Compound	Space group	System	Method	Remark	Result
interstitial H in amorphous InGaZnO4 (cooled at 270 K/ps)	-	-	r²SCAN	a learned potential made the glass; not checked against measurements	standard deviation across sites of the minimum activation energy for a single proton jump to another O, in the +1 charge state 0.27 eV
surface-bound CH3I on silicon-terminated CoSi2(111)	-	-	rev-vdW-DF2	-	d_min(I–Co), adsorbate I to surface Co 2.67 angstrom; d_min(I–Si), adsorbate I to surface Si 3.10 angstrom; carbon–hydrogen bond length in the adsorbate 1.09 angstrom; carbon–iodine bond length in the adsorbate 2.20 angstrom
Ti (titanium)	P63/mmc, No. 194	F at a vacancy trap site, vacancies in equilibrium, under 1 bar each of HF and H2, if no compound forms	r²SCAN+rVV10 on rescaled r²SCAN geometries	not checked against measurements	log10 of the equilibrium concentration of dissolved F in atoms per host atom at 100 °C -10.3; log10 of the equilibrium concentration of dissolved F in atoms per host atom at 400 °C -7.4; log10 of the equilibrium concentration of dissolved F in atoms per host atom at 800 °C -6.0
gaseous Ti(NEtMe)2⁺	-	doublet, rearranged, cation of: bis(ethylmethylamido)titanium	ωB97X-D3(BJ)	-	closest Ti-N distance 1.850 angstrom
amorphous oxide of In and Ga in the atomic ratio 1:1	-	O atom (bonded to 2 In and 1 Ga; 3.15 Å from the defect) at an O vacancy (charge +2; the missing O was bonded to 2 In and 1 Ga; nearest metals In at 2.1 Å, In at 2.4 Å, Ga at 2.6 Å, Ga at 3.6 Å and In at 3.7 Å)	LAK on r²SCAN geometries	such values missed their lab check; a learned potential made the glass; includes a lasting rearrangement of the glass	C_Q (e²qQ/h) of ¹⁷O 4.99 MHz
a-InGaZnO (In:Ga:Zn = 3:1:1)	-	O atom (bonded to 2 In and 1 Ga; 2.05 Å from the defect) at interstitial H (charge -1; as a hydroxyl; nearest metals In at 2.7 Å, In at 2.8 Å, In at 2.9 Å, In at 3.0 Å and Zn at 3.1 Å)	HSE06 on r²SCAN geometries	such values missed their lab check; a learned potential made the glass; metals trap two of the electrons, and in HSE06 such forms are almost never as stable as charge +1; includes a lasting rearrangement of the glass	C_Q (e²qQ/h) of ¹⁷O 4.10 MHz
ferroelectric lithium metatantalate	-	F on the O site	r²SCAN with HSE06 band edges + a polaron self-interaction correction	such peaks were too low in GaN; this method missed its lab check on levels	PL peak position for radiative hole capture by the 0 charge state 4.15 eV
gaseous InH2(NHtBu)	-	name: (tert-butylamido)dihydridoindium	ωB97X-D3(BJ)	-	In–H distance (center to ligand) 1.709 angstrom; In–N distance 2.007 angstrom; θ_H-In-H 127 °; minimum bond angle θ(H–In–N) 112 °; largest H–In–N bond angle 121 °